Simulation summary

At the MS2 level, trigonal AgAlCu [P3m1, #156] (at 6 GPa) shows a calculated bandgap of 0.00 eV.
According to AM05, orthorhombic Au<sub>2</sub>MgP [Cmcm, #63] has an electronic density of states near the Fermi level (within about 0.4 eV) of 0.241 states/eV per atom.
According to LDA, trigonal CdSSeZn [P3m1, #156] (at 2 GPa) has a minimum optical phonon frequency ω<sub>min</sub> at the Γ point (imaginary modes negative) of 39.92 cm-1.
According to bond-order (force field), trigonal ordered CdSe<sub>0.5</sub>Te<sub>0.5</sub> [P3m1, #156] (at 2 GPa) has an average volume per atom of 29.2 Å³ per atom.